Q: What does HSE06 on r2SCAN geometries give for a Ga atom (bonded to 4 O; 3.86 Å from the defect) at interstitial H (charge +1; as a hydroxyl; nearest metals Zn at 2.3 Å, Ga at 2.6 Å, In at 2.6 Å, In at 2.7 Å and Ga at 2.9 Å) in amorphous 2:3:1 indium-gallium-zinc oxide (remark: such values missed their lab check; a learned potential made the glass)?
A: The ⁷¹Ga quadrupolar coupling constant C_Q is 10.4 MHz.

Q: What does HSE06 (relaxed in HSE06) give for molecular N$_{2}$ trapped interstitially in an amorphous In/Ga/Zn oxide, In:Ga:Zn = 1:4:1 (remark: a learned potential made the glass; not checked against measurements; a lower hop is often missed; one hop doesn't show how mobile it is; the sites that gave a value needn't be typical)?
A: The N$_{2}$ migration barrier standard deviation (lowest single hop per site, over sites next to voids, defect charge 0) is 0.79 eV.

Task: estimate the B3LYP-D4/C-PCM result for the first intermediate in the aqueous cleavage of the Si-Si bond of SiH(OH)-SiH2 in the ring SiH(OH)(SiH2)5 (a cluster model of amorphous silicon) by F⁻ (3 further explicit waters, etchant at 1 mol/L, associative path; at this point: adduct).
Answer: distance between the central Si and the leaving Si 2.361 Å, new Si–F bond length 1.922 Å and angle of the new bond relative to the bond to the leaving group 87 deg

Task: estimate the r2SCAN on HSE06 geometries result for an Y–Si defect pair (Y$_{\mathrm{Al}}$–Si$_{\mathrm{Al}}$) in α-Al$_{2}$O$_{3}$ (charge 0, spin 1/2, about C3 symmetry, nucleus: Al with 6 O at 1.79 to 2.00 Å, 3.76 Å from the atom with the most spin, mean of 3 alike) (remark: this charge is never the stable one; the isotropic part lacks core polarization).
Answer: isotropic ²⁷Al HFCC 10.9 MHz and ²⁷Al anisotropic hyperfine constant b (A∥ = a + 2b) 0.92 MHz

Q: What does DD-r2SCAN give for S on O's site next to interstitial H in β-Ga2O3 in C2/m (on the O site with 3 Ga neighbours at a mean 1.91 Å, net spin 0 μB at charge +3 and 1 μB at charge +2) (remark: a lower electronic state was found; one charge is never the lowest (negative U); the pair isn't bound at some charges; one vibration describes it poorly; the host also self-traps holes; such barriers missed their lab check, and real ones can be far lower)?
A: The height of the crossing point above the initial-state minimum in the configuration coordinate diagram, hole capture at q = +2 is 0.22 eV.

Q: What does r2SCAN give for the N primary knock-on atom (PKA) in BN in F$\bar{4}$3m, No. 216 (184-atom simulation box at 0 K, individual trajectory at recoil energy 29.7 eV, 4 bonded B neighbours, impulse along [1 0.08 0.09] at 55° to the direction towards one of them, N atom 3.6 Å forward along the recoil axis and 0.5 Å off it) (remark: not checked against measurements)?
A: The excess energy of the relaxed damaged cell over the undamaged cell is 15.45 eV.

Task: estimate the r2SCAN result for the (100) surface of HfSi2 in Cmcm (C49 structure, axes c < a < b, 16.5 Å slab, relaxed in the 1×1 cell, a cut that shares one atomic plane's atoms between the two sides, with 1 Hf and 1 Si per cell outermost on one side and 1 Hf and 3 Si per cell on the other, on the side cut with 1 Hf and 1 Si per cell outermost, for the Si atom 1.79 Å below the outermost atom) (remark: r2SCAN probably overstates the clean faces' magnetism).
Answer: outward relaxation relative to the bulk-terminated position 0.05 Å, lateral atomic relaxation from the bulk-truncated position 0.04 Å, QTAIM atomic charge -0.50 e, nearest-neighbour Si-Si distance 2.43 Å and local magnetic moment 0.00 μ_B

Q: What does LDA give for substoichiometric polar Pca2_1 Hf$_{0.5}$Zr$_{0.5}$O$_{2}$ with uncompensated oxygen vacancies occupying 1.56% of the O sublattice ((111) thin film, in-plane biaxial strain -2%, one Hf$_{16}$Zr$_{16}$O$_{63}$ quasirandom supercell, homogeneous ferroelectric switching with the path passing through the tetragonal polymorph) (remark: the same calculation in r2SCAN+rVV10 missed its lab check; real films switch at far lower fields)?
A: The intrinsic coercive field from the maximum slope of the switching path, forward is 12.0 MV/cm and the E$_{c}$,int from the path's maximum slope, backward direction is 12.9 MV/cm.

Task: estimate the rev-vdW-DF2 result for an ordered monolayer of the alcohol C10H5F17O (R-OH → RO* + ½ H2, R = 1H,1H,2H,2H-perfluorodecyl) on clean Cu(111) (3.64 × 10¹⁴ molecules/cm², 2 per cell) (remark: not checked against measurements).
Answer: ΔE$_{rxn}$ per molecule (vs uncoated surface + gas, negative if favourable) -0.84 eV, reaction energy per unit area relative to the uncoated surface and gas-phase molecules (negative = favorable) -3.0 eV/nm² and substrate work function before coating 5.05 eV

Q: What does DD-PBE0 on HSE06 geometries give for Ru on the Ge site in rutile GeO$_{2}$ (charge +1, spin 3/2, about D2h symmetry, nucleus: Ge with 6 O at 1.85 to 1.91 Å, 2.93 Å from the atom with the most spin, mean of 2 alike) (remark: the isotropic part lacks core polarization)?
A: The ⁷³Ge Fermi contact hyperfine interaction is -7.21 MHz and the ⁷³Ge axial hyperfine parameter b (defined by A∥ = a + 2b) is -0.40 MHz.

Task: estimate the r2SCAN result for a Mg–F defect pair (Mg$_{\mathrm{Si}}$–F$_{\mathrm{O}}$) in low quartz (SiO$_{2}$) (total spin moment of 1 μB in the 0 charge state and 0 μB in the -1 charge state) (remark: such energies were too low in their lab check).
Answer: vertical emission energy for radiative electron capture at charge state 0 4.28 eV, vertical photoionization energy for electron emission from charge state -1 5.98 eV, photon energy of vertical emission on hole capture at charge -1, if radiative 0.62 eV and vertical photoionization energy for hole emission from charge state 0 2.33 eV

Task: estimate the transition-state theory on r2SCAN+rVV10 result for a single Pd adatom on TiN(111), with a full layer of NH in the places of the next N (remark: this method missed its lab check on barriers; an idealized termination; only a scale, as the barrier is under 3 kT).
Answer: jump rate per path along the easiest diffusion direction at 100 °C 5.7e+10 s⁻¹, jump rate per path along the easiest diffusion direction at 250 °C 1.2e+11 s⁻¹ and jump rate per path along the easiest diffusion direction at 400 °C 1.8e+11 s⁻¹

Task: estimate the r2SCAN+rVV10 result for a single oxygen atom on the (100) face of tungsten (remark: this method missed its lab check on barriers; the slab's magnetism may be an artefact).
Answer: E$_{d}$ (hopping, easiest direction) 0.752 eV and hopping barrier in the direction with the second-lowest diffusion barrier 0.752 eV

Task: estimate the PBEsol on HSE06 geometries result for C on O's site next to C on O's site in HfZrO4 in Pc (polar orthorhombic phase, Hf and Zr in alternate (001) planes, charge -1, spin 1/2, on the O site with 2 Hf and 2 Zr at a mean 2.19 Å and the O site with 2 Hf and 2 Zr at a mean 2.19 Å, about C1 symmetry, nucleus: C with 1 C at 1.46 Å, 2 Zr at 2.16 to 2.17 Å and 2 Hf at 2.33 to 2.48 Å, part of the defect, 1.46 Å from the atom with the most spin) (remark: this charge is never the stable one).
Answer: ¹³C Fermi contact term a -0.21 MHz, dipolar ¹³C hyperfine coupling constant T (A∥ = a$_{iso}$ + 2T) 16.1 MHz and Voronoi atomic spin population ρ 0.199 electrons

Q: What does r2SCAN+rVV10 give for the reaction Hf-N + H2 → Hf-H + H-N of one molecule with one Hf-N bond in amorphous Hf2Si2O5N2 (lowest found in a search over such bonds) (remark: barely checked against measurements; a learned potential made the glass; probably about 0.2 eV too low, to judge by coupled cluster on molecules; the search is unsure in glasses with a metal; not counting bonds whose product is barely a minimum; the attacked bond doesn't fully break)?
A: The barrier height ΔE‡ relative to the infinitely separated molecule and glass is 0.49 eV.

Task: estimate the HISS result for a V_Si-4H complex near the HfSiO$_{4}$/Si(001) interface (interface 1 (HfSiO$_{4}$ on the upper Si(001) face), 3.1 Å into the Si) (remark: one site in one model; includes a wider rearrangement of the stack; the defect moves or rebonds away from this site; not checked against measurements).
Answer: ΔE$_{rxn}$ for passivation (ref. molecular H$_{2}$, E$_{F}$ at Si midgap, neg. = exothermic) -1.84 eV